DFT results

| crystal | space group | system | functional | remark | result |
|---|---|---|---|---|---|
| monoclinic AgCd2CuLa2P4 | Cm | - | PBEsol | - | V/N 21.0 Å³/atom |
| cubic ordered Ba0.5Ca0.5 | Fd-3m | on the lattice of BaSr | HISS+SOC | doubtful | Fermi velocity averaged over the Fermi surface 2.991 10⁵ m/s |